With vdW-DF, we obtain for Si replacing As in MgPt₅As (P4/mmm, tetragonal) (1/4 substitution) (remark: doubtful: it includes the strain energy of another functional's geometry) a substitution energy E_sub of -1.37 eV. Calculations on Te replacing Se (3-fold site) in Bi₁₀Se₃ (R-3m, rhombohedral) (1/12 substitution) with vdW-DF2 (remark: doubtful: it includes the strain energy of another functional's geometry) yield a substitution energy E_sub of 0.24 eV. With MACE-MPA-0 (machine-learned potential), we obtain for Ta replacing Ga in WZ gallium arsenide (1/24 substitution) a substitution energy E_sub of 1.82 eV. Calculations on S substituting for Se in In2TeSe (R-3m) (1 in 7) with PET-OMat-S (machine-learned potential) yield a substitution energy E_sub of 0.15 eV. Calculations on Se substituting for S (site 1 of 3) in a sheet of In2Ga2S3Te3 (1 in 6) with MACE-MPA-0 (machine-learned potential) yield a substitution energy E_sub of 0.06 eV. With PET-OMat-S (machine-learned potential), we obtain for Cu substituting for Mn in Sc2MnGe2 (P4/mbm) (1 in 6) (remark: not the ground state) a substitution energy E_sub of -0.03 eV. Calculations on Sn substituting for In (site 2 of 3) in BiIn3Se6 (P21/m) (1 in 12) with SevenNet-0+D3(BJ) (machine-learned potential) yield a substitution energy E_sub of 0.31 eV. With MACE-MPA-0 (machine-learned potential), we obtain for In replacing vanadium in A15 V₃Sn (1/24 substitution) a substitution energy E_sub of 1.22 eV. With r2SCAN meta-GGA, we obtain for Ru replacing Si in iron disilicide (P4/mmm, tetragonal) (1/16 substitution) a substitution energy E_sub of 1.00 eV. With HSE06 hybrid DFT, we obtain for Ti replacing Sc (next to 10 Cu and 8 Ni) in Sc₂Ni₅Cu₅ (Pmmm, orthorhombic) (1/4 substitution) (remark: doubtful: it includes the strain energy of another functional's geometry) a substitution energy E_sub of 1.79 eV. Calculations on Cd replacing Mg in Ca₂MgCu₂ (P-3m1, trigonal) (1/6 substitution) with GAM (remark: doubtful: it relaxed to a cell whose proportions differ from the given one's by over 8%) yield a substitution energy E_sub of -0.01 eV. With HSE06 hybrid DFT, we obtain for Pb substituting for Ag in AgCuAsO4 (I-4) (1 in 4) (remark: doubtful: it relaxed to a cell whose proportions differ from the given one's by over 8%) a substitution energy E_sub of -0.59 eV. With r2SCAN meta-GGA, we obtain for Ga substituting for Sc (site 2 of 2) in Sc6As5Te (C2/m) (1 in 18) a substitution energy E_sub of 3.83 eV. Calculations on Si substituting for Al in TiAuAl (I4mm) (1 in 9) with AM05 (remark: doubtful: it includes the strain energy of another functional's geometry) yield a substitution energy E_sub of 0.09 eV. With MACE-MPA-0 (machine-learned potential), we obtain for Ag substituting for Pb in Y2Au2Pb (P42/mnm) (1 in 8) a substitution energy E_sub of 0.33 eV. Calculations on Sb replacing Al in B2 rhodium aluminide (1/16 substitution) with optB88-vdW (remark: doubtful: it includes the strain energy of another functional's geometry) yield a substitution energy E_sub of 3.36 eV.